Computed values

r2SCAN meta-GGA gives an In atom (bonded to 4 O; to 5 O without the defect; 3.41 Å from the defect) at an O vacancy holding two H (charge +2; as one H on metal and a hydroxyl; the missing O was bonded to 2 In, 1 Ga and 1 Zn; nearest metals Zn at 2.0 Å, Ga at 2.1 Å, In at 2.6 Å, In at 2.7 Å and Ga at 3.3 Å) in amorphous InGaZnO4 of low density (4.75 g/cm³) (remark: such values missed their lab check, which had only other elements; a learned potential made the glass) a quadrupole coupling constant C_Q of ¹¹⁵In of -237 MHz and an EFG tensor asymmetry of 0.48.
r²SCAN+rVV10 predicts that a Cl atom (bonded to Al; accepting an H bond from O) of intact adsorbed AlMe2Cl on a-SiO₂ functionalized with OH at 4.1 groups/nm² (at a coverage of 0.69/nm²) (remark: one small patch, and a learned potential made the glass; the surface is metastable, as it has a lower form) has an interatomic distance between bonded Cl and Al atoms of 2.23 Å, a H···A distance as acceptor A in O–H···A of 2.20 Å and a z − z(top heavy atom of the adsorbate-free surface) of 1.6 Å.